Simulation summary

[r2SCAN on HSE06 geometries] c-indium oxide, V_{In}–Mo_{In} center, charge +1, spin 1/2, on the In site with 6 O at a mean 2.18 Å and the In site with 6 O at a mean 2.19 Å, about C1 symmetry, nucleus: In with 6 O at 2.11 to 2.22 Å, 2.16 Å from the atom with the most spin (remark: this charge is never the stable one): quadrupole coupling eQVzz/h of ¹¹⁵In = -100 MHz, net spin on the atom (in its Voronoi cell) = -0.006 electrons